Simulation summary

formula & symmetry & method & atomic volume [Å3/atom] \\
\hline
Ba$_{2}$In$_{2}$AsP & Pmn2$_{1}$, no. 31 & GGA-PBEsol & 30 \\